Simulation summary

formula  system  method  remark  Zn 2p3/2 relative binding energy (substrate line set to zero) [eV]  Zn 2p3/2 initial-state shift vs. the substrate line [eV]
(0001) face of wurtzite-structure ZnO after hydroxylation, carrying 5.6 OH bridges per nm²  surface Zn atom (bonded to 4 O; 1.3 Å below the adsorbate-free surface's top heavy atom; Zn-O 1.93 to 2.02 Å) beside reacted SiH4 (split into SiH3 (on O) and H (on Zn)), surface coverage 0.92 nm⁻²  r²SCAN ΔSCF on r²SCAN+rVV10 geometries  its lab check passed, but had no case like this; the slab has an unscreened polarization field; the slab's own field lowers the top's lines by roughly 0.2 eV against the substrate's; other products may be lower  0.03  -0.16